First-principles data

We ran HSE12 on Mn3Sn [Pm-3n] (remark: not the ground state) and found that its net magnetic moment μ is 3.10 μB per atom.
When famatinite-type In3GaAs4 [I-42m] is calculated with r2SCAN, the cell volume per atom is 27.0 Å^3/atom.
When Sc6Co3AsP2 [C2] (at 7.5 GPa) is calculated with BEEF-vdW, the density of states within about 0.4 eV of the Fermi energy is 0.683 states/eV per atom.
We ran WC on cubic H8As2ClF [F-43m, cubic] and found that its cell volume per atom is 11.0 Å^3/atom.
When tetragonal Ag2LiPS4 [I-42m, tetragonal] is calculated with optB88-vdW, the computed band gap is 1.34 eV.
We ran r2SCAN on rhombohedral Ta3HfO6 [R-3, rhombohedral] and found that its ΔHf is -2.94 eV per atom.
When Mg2Ta2O7 [C2/m] is calculated with optB88-vdW, the effective mass of electrons is 1.74 m₀.
We ran PBEsol on SrCoHgGa2 [P4/mmm] and found that its cell volume per atom is 20.9 Å^3/atom.